Formula, Case, Method, Remark, IR intensity per cell from the dynamic dipole normal to the surface [km/mol]
α-cristobalite SiO2(101) surface with 4.9 single silanol groups per nm², "band of the Mo-C stretch of C bonded to Mo and O (the lower in wavenumber of 2 such; one mode per cell) at the reacting site after the step Mo(CO)6 → Mo(CO)5* + CO, simulation cell of 1.6 nm²", PBEsol, not checked against measurements; the product may have lower forms, 0.8
hydroxylated α-Al2O3(0001) slab bearing 15.3 bridging OH per square nanometer of surface, "band of the bend of OH bonded to two Al (the 3rd highest in wavenumber of 3 such; 2 modes per cell) at the reacting site before the step O-H* + MoF6 → O-MoF5* + HF, simulation cell of 1.4 nm²", rev-vdW-DF2, "not checked against measurements; less sure, as it couples to atoms that were held", 5.9
β-Si3N4(0001) with surface densities of 6.0 nm⁻² for NH2 and 6.0 nm⁻² for NH, "band of the rock of CH3 bonded to N (mixed with the antisymmetric deformation of CH3 bonded to N; the highest in wavenumber of 3 such; 2 modes per cell) at the reacting site after the step N-H* + SiMe2(NMe2)2 → N-SiMe(NMe2)2* + CH4, simulation cell of 1.5 nm²", PBEsol, not checked against measurements; the product may have lower forms, 18
clean Si(001)-2×1, "band of the umbrella of SiH3 bonded to Sn (one mode per cell) at the reacting site after the step SiH4(g) → SiH3* + H* (at the two atoms of one dimer (bare Si and bare Sn)), 2.4 nm² cell", rev-vdW-DF2, not checked against measurements; the product may have lower forms, 150
clean GaN(10-10), "band of the N-H stretch of NH bonded to three Ga (one mode per cell) at the reacting site after the step H2O(g) → OH* + H* (at two bonded surface atoms (bare Ga and bare N)), simulation cell of 1.3 nm²", r2SCAN+rVV10, not checked against measurements; the product may have lower forms, 4.7
"hydroxylated MgO(111), with 13.1 bridging OH per nm²", "band of the O-H stretch of OH bonded to three Mg (6 modes per cell) at the reacting site before the step O-H* + HfCl4 → O-HfCl3* + HCl, 0.9 nm² cell", PBEsol, not checked against measurements, 14
hydroxylated m-HfO2(-111) with 2.3 terminal and 2.3 bridging OH groups per nm², "band of the bend of CH bonded to two C (the 4th highest in wavenumber of 9 such; 2 modes per cell) at the reacting site after the step OH* + aniline → NHPh* + H2O, simulation cell of 1.3 nm²", PBEsol, not checked against measurements; the product may have lower forms, 2.0
clean (0001) surface of ruthenium, "band of the skeletal bend at N bonded to two C, Hf and Ru (mixed with the rock of CH3 bonded to N; the higher in wavenumber of 2 such; 2 modes per cell) at the reacting site after the step Hf(NMe2)4 → Hf(NMe2)3* + NMe2*, simulation cell of 1.0 nm²", PBEsol, not checked against measurements; the product may have lower forms, 3.8